Calculated properties

| crystal | space group | theory | volume per atom [Å³ per atom] |
|---|---|---|---|
| intermetallic AuHg | No. 194 | PBE+D3(BJ) | 22.6 |